Computed values

Q: What does PBEsol give for Pb3Mg2Sn3S8 (Cm)?
A: The mean distance from Mg to its 6 nearest neighbours is 2.682 Å.

Q: What does HSE06 give for Mg2Ni3O8 (C2/m)?
A: The mean distance from Mg to its 6 nearest neighbours is 2.120 Å.

Task: estimate the r2SCAN result for SrCaMg2Ag4 (No. 25).
Answer: mean distance from Mg to its 6 nearest neighbours 2.817 Å

Task: estimate the r2SCAN result for CaMg4NbO6 (No. 12).
Answer: mean distance from Mg to its 6 nearest neighbours 2.148 Å and mean distance from Ca to its 6 nearest neighbours 2.336 Å

Task: estimate the PBEsol result for Mg2CdZnO4 (No. 65).
Answer: mean distance from Mg to its 6 nearest neighbours 2.192 Å